First-principles data

GGA-PBEsol predicts that the niobium silicide NbSi (Cmcm) has an energy of formation of -0.64 eV per atom.